Simulation summary

Q: What does GGA-PBEsol give for wurtzite mercury telluride(11-20) surface (P63mc, #186) (11.5 Å thick film)?
A: The average nearest-neighbor distance ⟨dNN⟩ is 2.774 Å, the film thickness (nucleus to nucleus) is 9.556 Å and the shortest nearest-neighbor distance is 2.742 Å.

Q: What does GGA-PBEsol give for body-centered cubic gold(1 1 1) surface (7.5 Å thick film)?
A: The average nearest-neighbor distance ⟨dNN⟩ is 2.727 Å, the film thickness (nucleus to nucleus) is 6.088 Å and the shortest nearest-neighbor distance is 2.697 Å.

Q: What does GGA-PBE give for Co2 Rh1(11-20) surface (P-3m1, #164) (5.2 Å thick film)?
A: The average nearest-neighbor distance ⟨dNN⟩ is 2.420 Å, the film thickness (nucleus to nucleus) is 3.955 Å and the shortest nearest-neighbor distance is 2.365 Å.

Q: What does GGA-PBEsol give for the (11-20) surface of TiWTaC3 (P3m1) (6.2 Å film)?
A: The average nearest-neighbor distance ⟨dNN⟩ is 2.066 Å, the film thickness (nucleus to nucleus) is 4.745 Å and the shortest nearest-neighbor distance is 2.010 Å.

Task: estimate the r²SCAN result for Ni1 Pd1 Si2(1 1 0) surface (Pmm2, #25) (9.1 Å thick film).
Answer: average nearest-neighbor distance ⟨dNN⟩ 2.342 Å, film thickness (nucleus to nucleus) 6.952 Å and shortest nearest-neighbor distance 2.273 Å

Task: estimate the GGA-PBE result for Pt1 Si1 Sr1(0 0 1) surface (P213, #198) (6.5 Å thick film).
Answer: average nearest-neighbor distance ⟨dNN⟩ 2.563 Å, film thickness (nucleus to nucleus) 5.078 Å and shortest nearest-neighbor distance 2.293 Å

Task: estimate the GGA-PBEsol result for Cu3 Pt1(0 1 0) surface (C2/m, #12) (4.1 Å thick film).
Answer: average nearest-neighbor distance ⟨dNN⟩ 2.498 Å, film thickness (nucleus to nucleus) 2.644 Å and shortest nearest-neighbor distance 2.476 Å

Q: What does PBE+D3(BJ) give for a 2D form of Br1 Fe2 P1 (P4mm, #99) (N = 3 layers)?
A: The average nearest-neighbor distance ⟨dNN⟩ is 2.355 Å, the distance between the outermost atomic planes is 14.91 Å and the average spacing between adjacent layers is 5.771 Å.

Q: What does GGA-PBE give for the (11-20) surface of Ga2AlSb3 (P3m1) (6.6 Å film)?
A: The average nearest-neighbor distance ⟨dNN⟩ is 2.688 Å, the film thickness (nucleus to nucleus) is 4.930 Å and the shortest nearest-neighbor distance is 2.675 Å.

Q: What does r²SCAN give for the (11-20) surface of Ga2Al3Sb5 (Cm) (6.5 Å film)?
A: The average nearest-neighbor distance ⟨dNN⟩ is 2.659 Å, the film thickness (nucleus to nucleus) is 4.886 Å and the shortest nearest-neighbor distance is 2.641 Å.

Task: estimate the DFT-LDA result for a thin (100)-oriented layer of HfO2 (hafnium oxide) (t ≈ 9 Å, outermost Hf atoms replaced with Zr).
Answer: average nearest-neighbor distance ⟨dNN⟩ 2.047 Å, distance between the outermost atomic planes 7.210 Å and substituent–host nearest-neighbor distance in the film 2.005 Å

Task: estimate the GGA-PBEsol result for Ga1 In1 N4 Sc2(0 1 0) surface (P21/m, #11) (7.9 Å thick film).
Answer: average nearest-neighbor distance ⟨dNN⟩ 2.061 Å, film thickness (nucleus to nucleus) 6.762 Å and shortest nearest-neighbor distance 1.926 Å

Q: What does GGA-PBE give for Au1 Cu1 Sn2(11-20) surface (P-6m2, #187) (4.3 Å thick film)?
A: The average nearest-neighbor distance ⟨dNN⟩ is 2.613 Å, the film thickness (nucleus to nucleus) is 2.808 Å and the shortest nearest-neighbor distance is 2.465 Å.

Q: What does r²SCAN give for the (110) surface of Ba2S3 (I41md) (8.3 Å film)?
A: The average nearest-neighbor distance ⟨dNN⟩ is 2.653 Å, the film thickness (nucleus to nucleus) is 8.042 Å and the shortest nearest-neighbor distance is 2.094 Å.

Task: estimate the DFT-LDA result for t-zirconia(1 0 0) surface (5.3 Å thick film).
Answer: average nearest-neighbor distance ⟨dNN⟩ 2.044 Å, film thickness (nucleus to nucleus) 3.697 Å and shortest nearest-neighbor distance 2.013 Å

Task: estimate the GGA-PBEsol result for Mo1 Si4 W1(1 0 0) surface (C2/m, #12) (7.8 Å thick film).
Answer: average nearest-neighbor distance ⟨dNN⟩ 2.532 Å, film thickness (nucleus to nucleus) 6.306 Å and shortest nearest-neighbor distance 2.521 Å